According to r2SCAN meta-GGA, H|Si4|CN at +1.5% strain with 17×10¹² electrons per cm² has a Stark shift of the gap of -56 meV, a gate voltage of 2.11 V and a capacitance-equivalent thickness of 1.73 nm.

According to PBE bands corrected to HSE06 with PBE electron-phonon scattering, in energy-diffusion and device equations, 10 µm of 2H-AlGaN2, doped to 2e15 cm⁻³ has a breakdown voltage of 2890 V.

At the r2SCAN meta-GGA level, YBi3(AsO4)4 (P1, triclinic) shows an electronic permittivity by r2SCAN of 4.29.

According to PBEsol, HfO2: monoclinic HfO2 with 4 O added, structure a5d235 has an energy from the start of -0.43 eV.

At the r2SCAN meta-GGA level, the (20-25) face of LiAc2Rh3 (R-3m, rhombohedral) shows a surface energy of 0.94 J/m2.

At the r2SCAN meta-GGA level, interstitial He in V7W3Si6 (P-62m) shows a binding energy of one added He atom of -2.26 eV, a volume that one added He atom takes up of 3.2 Å³ and a change of the cell's net moment with one He atom added of 0.00 μB.

According to r2SCAN+rVV10, the (111) face of ThAuAs (P4/nmm, tetragonal) has a work function of 3.78 eV.

At the r2SCAN meta-GGA level, Zr2Rh2Pb (P4/mbm, tetragonal) shows a density of 10.34 g/cm³, a cohesive energy of 5.71 eV/atom and a states at Fermi level of 0.346 per eV per atom.